First-principles data

ordered Ba0.6Sr0.4 (R-3m, rhombohedral) by DFT (r2SCAN) => avg. Bader charge (Ba) 0.23 e, avg. Bader charge (Sr) -0.33 e
NpLa3O7 (P-1, triclinic) by hybrid DFT (HSE06) => calculated VBM–CBM gap 3.19 eV
EuRbF3 (R-3c, rhombohedral) by DFT (r2SCAN) => volume 20.4 Å^3/atom
CoK3O2 (Pnma, orthorhombic) by DFT (r2SCAN) => C44 9.7 GPa, C55 9.7 GPa, C66 14.1 GPa
ZnAu2CuSc4 (R-3m, rhombohedral) by DFT (r2SCAN) => bulk modulus 103 GPa
PbS3O10 (Pbcn, orthorhombic) by DFT (r2SCAN) => energy above the ground-state hull 0.0 meV atom⁻¹, atomisation energy per atom 4.22 eV per atom, ρ 4.00 g/cc, SOC-corrected formation energy -1.327 eV per atom
InMoSc2C (P4/mmm, tetragonal) by DFT (r2SCAN) => σ_abs/V for a small spherical nanoparticle in water at λ = 400–700 nm 14 μm²/μm³, σ_abs/V for a small spherical nanoparticle in water at λ = 700–1350 nm 4.5 μm²/μm³
NiMnSe2O8 (P-3m1, trigonal) by r2SCAN+U => energy above the ground-state hull 136 meV atom⁻¹, ρ 4.30 g/cc